First-principles data

amorphous InGaZnO4 quenched at 3 K/ps, O atom (bonded to 2 In, 1 Ga and 1 Zn; 3.07 Å from the defect) at an O vacancy holding one H (charge -1; as H on metal; the missing O was bonded to 2 In, 1 Ga and 1 Zn; nearest metals In at 1.3 Å, In at 2.1 Å, Ga at 2.3 Å, Zn at 2.7 Å and Ga at 3.4 Å) by r2SCAN (remark: such values missed their lab check; a learned potential made the glass; metals trap two of the electrons, and in HSE06 such forms are almost never as stable as charge +1) => quadrupole coupling C_Q of ¹⁷O -2.94 MHz, field-gradient asymmetry η 0.84